According to Boltzmann equation in r2SCAN+U+rVV10, trigonal V$_{3}$MnCl$_{8}$ in P-3m1, trigonal (temperature: 300) (remark: without scattering by spins) has an average κ$_{L}$ at 300 K (r2SCAN+U+vdW) of 6.7 W/mK, a lowest directional κ$_{L}$ at 300 K (r2SCAN+U, phonon BTE) of 1.25 W/mK and a lattice thermal conductivity anisotropy κ$_{max}$/κ$_{min}$ at 300 K (r2SCAN+U, BTE) of 7.54. At the Boltzmann equation in r2SCAN+U+rVV10 level, orthorhombic NiMgGeO$_{4}$ in Imma, orthorhombic (temperature: 300) (remark: without scattering by spins) shows an average κ$_{L}$ at 300 K (r2SCAN+U+vdW) of 34.3 W/mK, a lowest directional κ$_{L}$ at 300 K (r2SCAN+U, phonon BTE) of 32.95 W/mK and a lattice thermal conductivity anisotropy κ$_{max}$/κ$_{min}$ at 300 K (r2SCAN+U, BTE) of 1.10. According to Boltzmann equation in r2SCAN+U+rVV10, trigonal Ti$_{3}$MnCl$_{8}$ in P-3m1, trigonal (temperature: 300) (remark: without scattering by spins) has an average κ$_{L}$ at 300 K (r2SCAN+U+vdW) of 6.1 W/mK, a lowest directional κ$_{L}$ at 300 K (r2SCAN+U, phonon BTE) of 0.93 W/mK and a lattice thermal conductivity anisotropy κ$_{max}$/κ$_{min}$ at 300 K (r2SCAN+U, BTE) of 9.38. At the Boltzmann equation in r2SCAN+U+rVV10 level, MnZr2Cl6 in P-3m1 (temperature: 300) (remark: without scattering by spins) shows an average κ$_{L}$ at 300 K (r2SCAN+U+vdW) of 14.1 W/mK, a lowest directional κ$_{L}$ at 300 K (r2SCAN+U, phonon BTE) of 0.86 W/mK and a lattice thermal conductivity anisotropy κ$_{max}$/κ$_{min}$ at 300 K (r2SCAN+U, BTE) of 24.06.